Pt5Ge [C2/m], neutral Pt vacancy (next to 1 Ge and 11 Pt), 36-atom cell
functional: r2SCAN
density of states within about 0.4 eV of the Fermi level: 0.740 states/eV per atom

SrMn2F6 [C2/m, monoclinic]
functional: PBEsol
remark: not the ground state
largest spin moment on one atom: 4.273 μB

germanium-III, (100) slab, film thickness: 14.8 Å, termination: H
functional: HSE06
electron affinity: 3.62 eV

Mn2Ga2Se5 [P-3m1, trigonal], atomically thin sheet, 2-layer
functional: HSE06
remark: not the ground state
ionization energy: 4.53 eV

BaCa6Mg2 [P4/mmm, tetragonal]
functional: optPBE-vdW
density of states within about 0.4 eV of the Fermi level: 1.245 states/eV per atom

LaCuZnGa2 [I-4m2, tetragonal]
functional: PET-MAD-S 1.6 (machine-learned potential)
remark: without LO-TO splitting
highest zone-center phonon frequency: 190 cm-1

Cs2ZnSnTe3Se [Cm]
functional: r2SCAN
hole mass (harmonic mean over directions): 0.566 m_e
shear modulus (Hill average): 9.99 GPa
Young's modulus (Hill average): 25.25 GPa
energy of mixing from Cs2ZnSnTe4 and Cs2ZnSnSe4 in the I-42m structure: 8.099 meV/atom
Poisson's ratio (Hill average): 0.264
longitudinal speed of sound in a polycrystal: 2.491 km/s

TaMo2S3Se3 [Cm, monoclinic]
functional: rVV10
density of states within about 0.2 eV of the Fermi level: 0.380 states/eV per atom